Calculations on Al4P2AsSb [Pmm2, no. 25] ((010)-plane biaxial strain: -3%, cell clamped out of plane) with DFT (PBEsol) yield a nearest-neighbor distance averaged over all atoms of 2.384 Å, a shortest Al nearest-neighbour distance of 2.347 Å and a distance from aluminum to the furthest atom in its first coordination sphere of 2.577 Å.
Calculations on Au2HgSiTe4 [I-42m, no. 121] with r2SCAN meta-GGA yield a V/N of 30.9 Å³/atom.
With r2SCAN meta-GGA, we obtain for an isolated sheet of MoSSe (under an in-plane biaxial strain of +2%) (remark: doubtful) an E_vac − E_CBM of 4.89 eV.
Calculations on LaYGa2O6 [P-3m1, no. 164] with SevenNet-0 (machine-learned potential) yield a lowest zone-center optical phonon frequency (negative if imaginary) of 88.68 1/cm.
With PBE0@PBE, we obtain for ordered Ge0.5Si0.5O2 [Pc, no. 7] a theoretical minimum direct band gap of 7.538 eV.
Measurements on Hf0.5Ti0.5O2 (orthorhombic, Pbcn) find an optical gap of 3.42 eV (film, annealed, indirect allowed transition, XPS Hf:Ti 0.38:0.62, optical absorption). With GW (G0W0@PBE), we obtain for ordered Hf0.5Ti0.5O2 [P-4m2, no. 115] a theoretical electronic band gap of 3.91 eV.
Calculations on TiMoN2 [P-3m1, no. 164] with DFT (PBEsol) yield a V/N of 9.6 Å³/atom.
With DFT (PBE), we obtain for an isolated sheet of CdSnBr6 (in the ZnSnBr6 lattice) an E_vac − E_CBM of 5.10 eV.